DFT results

Q: What does r²SCAN+rVV10 give for the band of the Si-O stretch of OH bonded to Hf and Si (one mode per cell) at the reacting site after the step O-HfCl3* + H2S → O-HfCl2(SH)* + HCl (earlier: HfCl4 binds at O-H and loses Cl as HCl) on α-cristobalite SiO<sub>2</sub>(101) surface with 4.9 single silanol groups per nm² (1.6 nm² cell) (remark: such values missed their lab check in r2SCAN+rVV10; the product may have lower forms)?
A: The harmonic frequency is 824 cm⁻¹ and the harmonic wavenumber ν̃ of the deuterated analogue (D instead of H) is 799 cm⁻¹.

Task: estimate the PBEsol at r²SCAN's lattice result for a defect pair of Zn substituting for Ga and a Be interstitial in alpha-GaN (charge +1, Cs symmetry, local vibrational mode: the 3rd highest of 7, in a phonon gap) (remark: its lab check passed, but had no case like this).
Answer: harmonic vibrational frequency 493 cm⁻¹

Task: estimate the rev-vdW-DF2 result for the band of the antisymmetric Zr-O stretch of OH bonded to In and Zr (mixed with the bend of OH bonded to In and Zr; one mode per cell) at the reacting site after the step O-ZrCl3* + H2O → O-ZrCl2(OH)* + HCl (earlier: ZrCl4 binds at O-H and loses Cl as HCl) on InGaZnO<sub>4</sub> (amorphous, surface OH: 6.9 nm⁻²) (1.2 nm² cell) (remark: such values missed their lab check in r2SCAN+rVV10; one small patch, and a learned potential made the glass; other bonds also changed, which the equation doesn't show; the product may have lower forms).
Answer: harmonic frequency 424 cm⁻¹

Task: estimate the r²SCAN+rVV10 result for the band of the symmetric Si-C stretch of CH3 bonded to Si (one mode per cell) at the reacting site after the step O-H* + O-SiMe2(NMe2)* → (O)2SiMe2* + HNMe2 (earlier: SiMe2(NMe2)2 binds at O-H and loses NMe2 as HNMe2) on hydroxylated α-Al<sub>2</sub>O<sub>3</sub>(0001) surface with 15.3 bridging OH groups per nm² (1.4 nm² cell) (remark: such values missed their lab check in r2SCAN+rVV10; the product may have lower forms).
Answer: harmonic frequency 709 cm⁻¹ and harmonic wavenumber ν̃ of the deuterated analogue (D instead of H) 633 cm⁻¹

Q: What does PBEsol give for the band of the Si-H stretch of SiH bonded to three Si (4 modes per cell) at the reacting site after the step GeCl4(g) → GeCl3* + Cl* (at two bonded surface atoms (bare Si and bare Si)) on Si(110) with adsorbed H covering the rest of the surface (1.3 nm² cell) (remark: the product may have lower forms)?
A: The intensity-weighted centroid of the harmonic frequencies is 2117 cm⁻¹.

Q: What does PBEsol give for the band of the antisymmetric Hf-O stretch of O bonded to four Hf (one mode per cell) at the reacting site after the step HfCl3* → HfCl2* + Cl* (earlier: HfCl4 dissociates at its bond to Cl) on bare monoclinic HfO2(-111) (1.3 nm² cell) (remark: such values missed their lab check in r2SCAN+rVV10; the product may have lower forms; less sure, as it couples to atoms that were held)?
A: The harmonic frequency is 548 cm⁻¹.

Q: What does RPBE at r²SCAN's lattice give for a defect pair of Mg substituting for Si and Ti substituting for Si in 4H-SiC (4H polytype, charge 0, C1 symmetry, local vibrational mode: the highest of 4, mostly of atoms other than the defect's Mg, in a phonon gap) (remark: its lab check passed, but had no case like this; the ground state's spin is unsure)?
A: The harmonic vibrational frequency is 672 cm⁻¹.

Task: estimate the PBEsol at r²SCAN's lattice result for a defect pair of N substituting for O and a La vacancy in A-La<sub>2</sub>O<sub>3</sub> (charge +2, at a 4-fold site of O, C1 symmetry, local vibrational mode: the 2nd highest of 3, mainly a stretch of O-N) (remark: its lab check passed, but had no case like this).
Answer: harmonic vibrational frequency 1190 cm⁻¹

Task: estimate the r2SCAN result for a defect pair of P substituting for Ge and a F interstitial in zinc blende Si<sub>0.5</sub>Ge<sub>0.5</sub> (an ordered alloy, charge 0, C3v symmetry, local vibrational mode: the 3rd highest of 5, mostly of atoms other than the defect's F and P, 2-fold degenerate).
Answer: harmonic vibrational frequency 421 cm⁻¹ and harmonic mode frequency ω (64-site supercell, Brillouin zone sampled at one point) 424 cm⁻¹

Q: What does r²SCAN+rVV10 give for the band of the up-and-down vibration of H bonded to three Mo (mixed with the in-plane vibration of H bonded to three Mo; one mode per cell) at the reacting site after the step AlHMe2 → AlMe2* + H* on clean Mo(110) (1.1 nm² cell) (remark: such values missed their lab check in r2SCAN+rVV10; the product may have lower forms)?
A: The harmonic frequency is 1249 cm⁻¹ and the harmonic wavenumber ν̃ of the deuterated analogue (D instead of H) is 887 cm⁻¹.

Task: estimate the PBEsol at r²SCAN's lattice result for interstitial O next to interstitial O in cubic Y2O3 (Ia-3) (charge 0, C1 symmetry, local vibrational mode: the highest of 2, mainly a stretch of O-O) (remark: its lab check passed, but had no case like this).
Answer: harmonic vibrational frequency 929 cm⁻¹

Task: estimate the r²SCAN+rVV10 result for the band of the skeletal bend at CH bonded to two C and Cu (2 modes per cell) at the reacting site after the step RuCp2 → Ru(C5H5)* + C5H5* on clean Cu(111) (0.9 nm² cell) (remark: such values missed their lab check in r2SCAN+rVV10; the product may have lower forms).
Answer: intensity-weighted centroid of the harmonic frequencies 593 cm⁻¹